Calculated properties

glassy Ga2O3, O atom (bonded to 3 Ga; 2.55 Å from the defect) at an O vacancy (charge 0; the missing O was bonded to 4 Ga; nearest metals Ga at 2.0 Å, Ga at 2.1 Å, Ga at 2.3 Å, Ga at 2.3 Å and Ga at 3.1 Å) / r²SCAN (remark: not checked against measurements; a learned potential made the glass; with the core hole its sign may differ) / initial-state O 1s binding-energy shift (relative to its element's mean in the defect-free film) 0.45 eV / initial-state O 1s binding-energy shift (relative to the same atom without the defect) 0.30 eV
amorphous gallium zinc oxide with an atomic Ga:Zn ratio of 5:1, O atom (bonded to 3 Ga and 1 Zn; to 3 Ga without the defect; 2.80 Å from the defect) at an O vacancy holding one H (charge -1; as H on metal; the missing O was bonded to 3 Ga; nearest metals Ga at 1.6 Å, Ga at 1.7 Å, Ga at 2.1 Å, Ga at 3.2 Å and Ga at 3.6 Å) / r²SCAN (remark: not checked against measurements; a learned potential made the glass; metals trap two of the electrons; without the cell's charged background, about 0.2 eV higher per unit of positive charge; with the core hole its sign may differ) / initial-state O 1s binding-energy shift (relative to its element's mean in the defect-free film) -0.03 eV / initial-state O 1s binding-energy shift (relative to the same atom without the defect) 0.09 eV
amorphous In-Zn oxide (In:Zn = 1:2), O atom (bonded to 2 In and 2 Zn; 3.35 Å from the defect) at interstitial H (charge +1; as a hydroxyl; nearest metals Zn at 2.3 Å, Zn at 2.4 Å, Zn at 2.6 Å, Zn at 2.6 Å and Zn at 2.6 Å) / r²SCAN (remark: not checked against measurements; a learned potential made the glass; without the cell's charged background, about 0.2 eV higher per unit of positive charge; with the core hole its sign may differ) / initial-state O 1s binding-energy shift (relative to its element's mean in the defect-free film) 0.41 eV / initial-state O 1s binding-energy shift (relative to the same atom without the defect) 0.12 eV
amorphous indium gallium oxide with an atomic In:Ga ratio of 1:1, O atom (bonded to 1 In and 2 Ga; 2.13 Å from the defect) at interstitial H (charge -1; as a hydroxyl; nearest metals Ga at 2.6 Å, In at 2.7 Å, In at 2.9 Å, In at 2.9 Å and Ga at 2.9 Å) / r²SCAN (remark: not checked against measurements; a learned potential made the glass; metals trap two of the electrons, and in HSE06 such forms are almost never as stable as charge +1; without the cell's charged background, about 0.2 eV higher per unit of positive charge; with the core hole its sign may differ) / initial-state O 1s binding-energy shift (relative to its element's mean in the defect-free film) 0.09 eV / initial-state O 1s binding-energy shift (relative to the same atom without the defect) 0.04 eV
amorphous In-Ga-Zn oxide (In:Ga:Zn = 1:1:4), O atom (bonded to 1 In and 3 Zn; 3.26 Å from the defect) at an O vacancy holding one H (charge +1; as H on metal; the missing O was bonded to 1 Ga and 2 Zn; nearest metals Ga at 1.8 Å, Zn at 2.1 Å, Zn at 2.8 Å, Zn at 3.2 Å and Zn at 3.3 Å) / r²SCAN (remark: not checked against measurements; a learned potential made the glass; without the cell's charged background, about 0.2 eV higher per unit of positive charge; with the core hole its sign may differ) / initial-state O 1s binding-energy shift (relative to its element's mean in the defect-free film) -0.52 eV / initial-state O 1s binding-energy shift (relative to the same atom without the defect) 0.08 eV
amorphous indium gallium zinc oxide with an atomic ratio of In:Ga:Zn = 1:4:1, O atom (bonded to 1 In, 1 Ga and 1 Zn; 2.68 Å from the defect) at an O vacancy holding one H (charge +1; as H on metal; the missing O was bonded to 1 In, 1 Ga and 2 Zn; nearest metals Zn at 1.9 Å, Zn at 1.9 Å, In at 2.2 Å, Ga at 2.5 Å and Ga at 3.6 Å) / r²SCAN (remark: not checked against measurements; a learned potential made the glass; without the cell's charged background, about 0.2 eV higher per unit of positive charge; with the core hole its sign may differ) / initial-state O 1s binding-energy shift (relative to its element's mean in the defect-free film) 0.09 eV / initial-state O 1s binding-energy shift (relative to the same atom without the defect) 0.06 eV
amorphous In-Ga-Zn oxide (In:Ga:Zn = 2:1:2), O atom (bonded to 2 In and 2 Zn; 3.54 Å from the defect) at an O vacancy with one H 2.2 Å away (charge -1; as H on metal; the missing O was bonded to 3 In and 1 Ga; the metals nearest to the vacant site are Ga at 1.6 Å, In at 2.2 Å, In at 2.5 Å, In at 2.5 Å and Ga at 3.4 Å) / r²SCAN (remark: not checked against measurements; a learned potential made the glass; it may ionize in a larger cell; metals trap two of the electrons, and in HSE06 such forms are almost never as stable as charge +1; without the cell's charged background, about 0.2 eV higher per unit of positive charge; with the core hole its sign may differ) / initial-state O 1s binding-energy shift (relative to its element's mean in the defect-free film) 0.33 eV / initial-state O 1s binding-energy shift (relative to the same atom without the defect) 0.19 eV
amorphous indium gallium zinc oxide with an atomic ratio of In:Ga:Zn = 4:1:1, O atom (neighbours In at 2.05 Å (which has 5 O), In at 2.10 Å (6 O), In at 2.11 Å (5 O); 2.69 Å from the defect) at interstitial H (charge -1; as H on metal; nearest metals In at 1.8 Å, In at 2.1 Å, Zn at 3.0 Å, In at 3.1 Å and In at 3.4 Å) / r²SCAN (remark: not checked against measurements; a learned potential made the glass; usually not the lowest form at this charge; without the cell's charged background, about 0.2 eV higher per unit of positive charge; with the core hole its sign may differ) / initial-state O 1s binding-energy shift (relative to its element's mean in the defect-free film) -0.21 eV / initial-state O 1s binding-energy shift (relative to the same atom without the defect) -0.69 eV
amorphous indium gallium zinc oxide with an atomic ratio of In:Ga:Zn = 2:1:3, O atom (bonded to 3 In and 1 Zn; 2.86 Å from the defect) at an O vacancy holding two H (charge 0; as two H on metals; the missing O was bonded to 2 In and 2 Zn; nearest metals In at 2.2 Å, In at 2.2 Å, Zn at 2.4 Å, Zn at 3.1 Å and Zn at 3.1 Å) / r²SCAN (remark: not checked against measurements; a learned potential made the glass; with the core hole its sign may differ) / initial-state O 1s binding-energy shift (relative to its element's mean in the defect-free film) -0.16 eV / initial-state O 1s binding-energy shift (relative to the same atom without the defect) 0.01 eV
amorphous indium gallium zinc oxide with an atomic ratio of In:Ga:Zn = 5:1:6, O atom (bonded to 2 In and 2 Zn; 2.84 Å from the defect) at interstitial H (charge +1; as a hydroxyl; nearest metals Zn at 2.4 Å, In at 2.5 Å, In at 2.6 Å, In at 2.7 Å and In at 3.0 Å) / r²SCAN (remark: not checked against measurements; a learned potential made the glass; the structure isn't a minimum in HSE06; without the cell's charged background, about 0.2 eV higher per unit of positive charge; with the core hole its sign may differ) / initial-state O 1s binding-energy shift (relative to its element's mean in the defect-free film) 0.07 eV / initial-state O 1s binding-energy shift (relative to the same atom without the defect) 0.11 eV
amorphous gallium zinc oxide with an atomic Ga:Zn ratio of 1:2, O atom (bonded to 1 Ga and 3 Zn; to 1 Ga and 2 Zn without the defect; 3.96 Å from the defect) at interstitial H (charge -1; as a hydroxyl; nearest metals Zn at 2.2 Å, Zn at 2.4 Å, Zn at 2.5 Å, Zn at 2.6 Å and Zn at 2.7 Å) / r²SCAN (remark: not checked against measurements; a learned potential made the glass; metals trap two of the electrons, and in HSE06 such forms are almost never as stable as charge +1; includes a lasting rearrangement of the glass; without the cell's charged background, about 0.2 eV higher per unit of positive charge; with the core hole its sign may differ) / initial-state O 1s binding-energy shift (relative to its element's mean in the defect-free film) 0.47 eV / initial-state O 1s binding-energy shift (relative to the same atom without the defect) 0.82 eV
amorphous indium gallium zinc oxide with an atomic ratio of In:Ga:Zn = 3:1:1, O atom (bonded to 4 In; 3.16 Å from the defect) at interstitial H (charge -1; as H on metal; nearest metals Zn at 1.9 Å, In at 1.9 Å, In at 2.1 Å, In at 3.1 Å and In at 3.2 Å) / r²SCAN (remark: not checked against measurements; a learned potential made the glass; usually not the lowest form at this charge; includes a lasting rearrangement of the glass; without the cell's charged background, about 0.2 eV higher per unit of positive charge; with the core hole its sign may differ) / initial-state O 1s binding-energy shift (relative to its element's mean in the defect-free film) -0.28 eV / initial-state O 1s binding-energy shift (relative to the same atom without the defect) 0.05 eV